Compound  Case  Theory  Shortest Ta-Cu contact [Å]  Bader charge of the Ta solute [e]  Expansion normal to the boundary relative to the clean boundary [Å]
Ta at the Σ5 (310)[001] symmetric tilt grain boundary in fcc Cu  substituting for Cu, 4.95 solute atoms per nm²  DFT-r2SCAN  2.64  1.34  0.17